Computed values

HfPd on amorphous ZrO2 | r2SCAN meta-GGA (remark: a learned potential made the glass; this method failed a lab check: effective work function on HfO₂) | effective work function: 3.78 eV
NiTa/a-SiO<sub>2</sub> interface | r2SCAN meta-GGA (remark: a learned potential made the glass) | effective work function: 4.06 eV | work function of the parted electrode: 4.32 eV | unrelaxed work of separation: 1.02 J/m²
TiZr/a-SiO<sub>2</sub> interface | r2SCAN meta-GGA (remark: a learned potential made the glass) | effective work function: 3.71 eV | work function of the parted electrode: 3.42 eV | unrelaxed work of separation: 3.71 J/m²
AlW/a-ZrO<sub>2</sub> interface | r2SCAN meta-GGA (remark: a learned potential made the glass; this method failed a lab check: effective work function on HfO₂) | effective work function: 3.63 eV
Ni<sub>3</sub>Ti/a-Al<sub>2</sub>O<sub>3</sub> interface | r2SCAN meta-GGA (remark: a learned potential made the glass; this method failed a lab check: effective work function on HfO₂) | effective work function: 4.17 eV
BaPb on amorphous ZrO2 | r2SCAN meta-GGA (remark: a learned potential made the glass; this method failed a lab check: effective work function on HfO₂) | effective work function: 3.56 eV
Ta3Ru on amorphous ZrO2 | r2SCAN meta-GGA (remark: a learned potential made the glass; this method failed a lab check: effective work function on HfO₂) | effective work function: 4.00 eV
BaSi/a-HfSiO<sub>4</sub> interface | r2SCAN meta-GGA (remark: a learned potential made the glass; this method failed a lab check: effective work function on HfO₂) | effective work function: 3.65 eV
IrZr/a-ZrO<sub>2</sub> interface | r2SCAN meta-GGA (remark: a learned potential made the glass; this method failed a lab check: effective work function on HfO₂) | effective work function: 3.86 eV
CrIr/a-ZrO<sub>2</sub> interface | r2SCAN meta-GGA (remark: a learned potential made the glass; this method failed a lab check: effective work function on HfO₂) | effective work function: 4.45 eV
NiTa on amorphous HfO2 | r2SCAN meta-GGA (remark: a learned potential made the glass; this method failed a lab check: effective work function on HfO₂) | effective work function: 3.87 eV
HfPt/a-ZrO<sub>2</sub> interface | r2SCAN meta-GGA (remark: a learned potential made the glass; this method failed a lab check: effective work function on HfO₂) | effective work function: 3.75 eV
Au3La on amorphous HfSiO4 | r2SCAN meta-GGA (remark: a learned potential made the glass; this method failed a lab check: effective work function on HfO₂) | effective work function: 3.90 eV
Au<sub>3</sub>Ir/a-Al<sub>2</sub>O<sub>3</sub> interface | r2SCAN meta-GGA (remark: a learned potential made the glass; this method failed a lab check: effective work function on HfO₂) | effective work function: 5.08 eV
MnPt/a-HfO<sub>2</sub> interface | r2SCAN meta-GGA (remark: a learned potential made the glass; this method failed a lab check: effective work function on HfO₂) | effective work function: 4.58 eV
Tc<sub>3</sub>Ag/a-Al<sub>2</sub>O<sub>3</sub> interface | r2SCAN meta-GGA (remark: a learned potential made the glass; this method failed a lab check: effective work function on HfO₂) | effective work function: 4.06 eV
MgTi/a-HfO<sub>2</sub> interface | r2SCAN meta-GGA (remark: a learned potential made the glass; this method failed a lab check: effective work function on HfO₂) | effective work function: 3.46 eV
HfRe/a-ZrO<sub>2</sub> interface | r2SCAN meta-GGA (remark: a learned potential made the glass; this method failed a lab check: effective work function on HfO₂) | effective work function: 3.69 eV
MgPd on amorphous ZrO2 | r2SCAN meta-GGA (remark: a learned potential made the glass; this method failed a lab check: effective work function on HfO₂) | effective work function: 3.60 eV
Pt3Ga on amorphous SiO2 | r2SCAN meta-GGA (remark: a learned potential made the glass) | effective work function: 4.86 eV | work function of the parted electrode: 5.06 eV | unrelaxed work of separation: 0.232 J/m²
HfIr/a-SiO<sub>2</sub> interface | r2SCAN meta-GGA (remark: a learned potential made the glass) | effective work function: 4.01 eV | work function of the parted electrode: 3.62 eV | unrelaxed work of separation: 2.08 J/m²
HfTl/a-Al<sub>2</sub>O<sub>3</sub> interface | r2SCAN meta-GGA (remark: a learned potential made the glass; this method failed a lab check: effective work function on HfO₂) | effective work function: 3.91 eV
GaOs on amorphous SiO2 | r2SCAN meta-GGA (remark: a learned potential made the glass) | effective work function: 4.05 eV | work function of the parted electrode: 4.30 eV | unrelaxed work of separation: 0.129 J/m²
RhSb on amorphous HfO2 | r2SCAN meta-GGA (remark: a learned potential made the glass; this method failed a lab check: effective work function on HfO₂) | effective work function: 4.76 eV
AuRe on amorphous ZrO2 | r2SCAN meta-GGA (remark: a learned potential made the glass; this method failed a lab check: effective work function on HfO₂) | effective work function: 4.49 eV
Pb3Ca on amorphous Al2O3 | r2SCAN meta-GGA (remark: a learned potential made the glass; this method failed a lab check: effective work function on HfO₂) | effective work function: 3.54 eV
GaZn/a-ZrO<sub>2</sub> interface | r2SCAN meta-GGA (remark: a learned potential made the glass; this method failed a lab check: effective work function on HfO₂) | effective work function: 3.91 eV
Nb<sub>3</sub>Os/a-ZrO<sub>2</sub> interface | r2SCAN meta-GGA (remark: a learned potential made the glass; this method failed a lab check: effective work function on HfO₂) | effective work function: 3.95 eV
RuSn/a-Al<sub>2</sub>O<sub>3</sub> interface | r2SCAN meta-GGA (remark: a learned potential made the glass; this method failed a lab check: effective work function on HfO₂) | effective work function: 4.37 eV
CuZr on amorphous ZrO2 | r2SCAN meta-GGA (remark: a learned potential made the glass; this method failed a lab check: effective work function on HfO₂) | effective work function: 3.81 eV
LaTa on amorphous HfO2 | r2SCAN meta-GGA (remark: a learned potential made the glass; this method failed a lab check: effective work function on HfO₂) | effective work function: 3.32 eV
Pt<sub>3</sub>Cu/a-ZrO<sub>2</sub> interface | r2SCAN meta-GGA (remark: a learned potential made the glass; this method failed a lab check: effective work function on HfO₂) | effective work function: 4.94 eV